Formula  System  Method  Rise of the departing fragment (at 10.35 fs) [Å]  Rise of the departing fragment (at 22.14 fs) [Å]  Rise of the departing fragment (at 35.44 fs) [Å]  Rise of the departing fragment (at 48.32 fs) [Å]  Rise of the departing fragment (at 67.9 fs) [Å]  Rise of the departing fragment (at 95.57 fs) [Å]
hydroxylated monoclinic HfO2(-111) surface (terminal OH 2.3 nm⁻², bridging OH 2.3 nm⁻²) after OH-to-F substitution of 4.6 nm⁻²  recoil ejection of Hf from the surface, kick along the outward normal to the Hf atom, which has 5 Hf-O and 2 Hf-F bonds to the surface and lies 1.19 Å below the highest atom, 1.31 nm² cell at 0 K, one trajectory after a recoil of 22.85 eV, the departing fragment being the kicked atoms with any ligands that hung on them, less any that have broken away  r²SCAN molecular dynamics  0.51  1.04  1.57  2.02  2.54  3.02